| Formula | Space group | System | Method | Remark | Result | measured |
|---|---|---|---|---|---|---|
| CdPSe3 | - | sheet, +4% biaxial strain in its plane | HSE06@PBE | - | electron affinity χ 4.40 eV | - |
| rock-salt magnesium monosulfide | - | - | PBEsol0 | - | theoretical minimum vertical band gap 5.415 eV | - |
| Mg₄SSeTe₂ | #8 | - | PBEsol | - | conduction-band effective mass 0.21 m₀ | - |
| clinoenstatite (magnesium metasilicate) | - | (010) biaxial strain, ε = -0.8% | r²SCAN | - | theoretical electronic band gap 5.71 eV | unstrained MgSiO3 (enstatite, Pbca): band gap = 8.8 eV (300 K, normal-incidence specular reflectance) |
| BaSr₂Ti₃O₉ (barium strontium titanium oxide) | #164 | - | LDA | doubtful: it includes the strain energy of another functional's geometry | enthalpy of formation -3.51 eV/atom | - |
| ordered MnSe₀.₅Te₀.₅ | #187 | (0001) biaxial strain, ε = +1.6% | PET-OMat-S (machine-learned potential) | - | atomic volume 21.6 Å^3/atom | - |
| TlInN2 | Cm | - | LDA | without LO-TO splitting | highest Γ-point phonon frequency 565 cm-1 | - |
| KCu₂NbSe₄ (potassium copper niobium selenide) | #40 | - | PBEsol0 | - | theoretical minimum vertical band gap 3.025 eV | - |
| yttrium orthotantalate (YTaO₄) | #65 | at the lattice parameters of ScTaO₄ | WC | - | theoretical electronic band gap 2.93 eV | YTaO4 (phase not stated): optical gap = 5.1 eV (undoped, absorption and luminescence spectra) |
| Na₂HgO₂ (sodium mercury oxide) | #139 | (001) biaxial strain, ε = +2.4% | PBE | doubtful | hole conductivity effective mass (directional harmonic mean) 1.973 m₀ | - |
| NiFe | P4mm | started as Cmm2 | optB88-vdW | doubtful: it includes the strain energy of another functional's geometry | energy per atom referenced to the P4mm structure -1.00 meV/atom | - |
| cobalt monosilicide (CoSi) | #59 | - | HSE06 | - | maximum spin magnetic moment on a single atom 0.918 μB | - |
| 2H-molybdenum(IV) telluride | - | - | GLLB-SC | - | conduction-band effective mass 0.49 m₀ | - |
| PbSnSSe | P4/mmm | +2% uniaxial strain along [110] | PBE | - | lowest Γ-point phonon frequency excluding acoustic modes (imaginary reported as negative) -107.0 cm-1 | - |
| ordered GaSe₀.₅S₀.₅ | #31 | - | PBE | doubtful | atomic volume 25.8 Å^3/atom | - |
| W-Ag compound W₃Ag | #65 | - | CHGNet 0.3.0 (machine-learned potential) | - | atomic volume 16.5 Å^3/atom | - |